Computed values

hybrid DFT (HSE06) predicts that a (110) surface slab of Nb-W-Mo compound Nb2WMo (thickness: approx. 9 Å) has a calculated band-gap energy of 0.0 eV.
hybrid DFT (HSE06) predicts that the (010) surface of Au-Al compound Au4Al in Cmmm (d_slab = 14.6 Å) has a calculated band-gap energy of 0.0 eV. As measured, bulk Au4Al (P213) has a band gap of 0 eV (a metal, no gap).
vdW-DF3-opt2 gives Zr2IrPtCu2Al2 in P-4m2 a calculated band-gap energy of 0.0 eV.
BEEF-vdW predicts that V9Te2Se6 in P1 has a calculated band-gap energy of 0.0 eV.
r2SCAN+SOC predicts that the (100) surface of CaRh2GaSi (calcium rhodium gallium silicide) in P4/nmm (d_slab = 4.1 Å) has a calculated band-gap energy of 0.0 eV.
HSEsol gives ScCo4Sb2 in P42/mnm a calculated band-gap energy of 0.0 eV.
hybrid DFT (HSE06) gives the (10-11) surface of Li2BaCd2Ge2 (lithium barium cadmium germanide) in R-3m (d_slab = 11.7 Å) a calculated band-gap energy of 0.0 eV.
PBEsol+DMFT predicts that FeAuSb4 (iron gold antimonide) in P2_1/c has a calculated band-gap energy of 0.0 eV.
EV93 predicts that Cu2ZrF8 in I422 has a calculated band-gap energy of 1.3 eV.
PBEsol+U gives Mg2NiS4 (magnesium nickel sulfide) in Cmmm (remark: doubtful: the gap is so narrow that the bands may be crossed or inverted) a calculated band-gap energy of 0.0 eV.
HISS predicts that the (110) surface of AgP3O8 in C2/m (12.3 Å film) has a calculated band-gap energy of 5.3 eV.
hybrid DFT (HSE06) gives Ta4VMn5 in P4/mmm a calculated band-gap energy of 0.0 eV.
hybrid DFT (HSE06) gives SnPbTi2O6 in I4mm a calculated band-gap energy of 2.4 eV.
DFT-PBEsol gives the (110) surface of SnCoGe (tin cobalt germanide) in F-43m (d_slab = 18.7 Å) a calculated band-gap energy of 0.0 eV.
hybrid DFT (HSE06) predicts that LaTa2Si2C in P4/mmm has a calculated band-gap energy of 0.0 eV.
WC predicts that the (010) surface of IrSiTe in P21/c (12.5 Å film) has a calculated band-gap energy of 0.2 eV.
HSE06+D3(BJ) gives a sheet of Lu2SnCl2 in P-3m1 (2 layers) a calculated band-gap energy of 0.0 eV.
HISS+SOC gives LaIr2GeP in P4/nmm a calculated band-gap energy of 0.0 eV.
v2-sregTM gives Co6AlAgCu6 in Pm a calculated band-gap energy of 0.0 eV.
hybrid DFT (HSE06) predicts that the (100) surface of Na4OI2 in I4/mmm (4.6 Å film) has a calculated band-gap energy of 3.3 eV.
hybrid DFT (HSE06) predicts that the (11-20) surface of TlMnVCl6 (thallium manganese vanadium chloride) in P312 (d_slab = 6.3 Å) has a calculated band-gap energy of 3.1 eV.
hybrid DFT (HSE06) predicts that the (010) surface of Hf-Nb-Al compound Hf2NbAl in Cmcm (d_slab = 14.8 Å) has a calculated band-gap energy of 0.0 eV.
WC gives the Cr-Al compound Cr2Al3 in P4_132 a calculated band-gap energy of 0.0 eV.
hybrid DFT (HSE06) gives the (101) surface of TaNb4Ru5 in P4/m (11.2 Å film) a calculated band-gap energy of 0.0 eV.
HSE03 predicts that the Ba-Ca-Pt compound BaCaPt in P4/nmm has a calculated band-gap energy of 0.0 eV.
HISS gives the (001) surface of CsHgBrI2 in P21/m (8.2 Å film) a calculated band-gap energy of 3.8 eV.
hybrid DFT (HSE06) gives the (110) surface of Mg-Pt-In compound MgPtIn in F-43m (d_slab = 11.1 Å) a calculated band-gap energy of 0.0 eV.
hybrid DFT (HSE06) gives InAl3GaBP6 in Cm a calculated band-gap energy of 1.5 eV.
r2SCAN+rVV10 gives Sc3ZnAl2 in P4/mmm a calculated band-gap energy of 0.0 eV.
HISS gives the (010) surface of Na2CN2 in C2/m (d_slab = 4.9 Å) a calculated band-gap energy of 4.2 eV.
HSEsol gives the (100) surface of Ti2CuH2 in I4/mmm (4.7 Å film) a calculated band-gap energy of 0.0 eV.
r2SCAN+rVV10 predicts that HfSbTe4 in C2/m has a calculated band-gap energy of 0.0 eV.